RaZn<sub>3</sub>O<sub>4</sub> [P2/c, No. 13] was studied in HSE06, where its computed energy band gap equals 3.05 eV.

Within HSE06, NaY<sub>11</sub>Zr<sub>3</sub>TcO<sub>24</sub> [P1, No. 1] is found to have a computed energy band gap of 2.39 eV.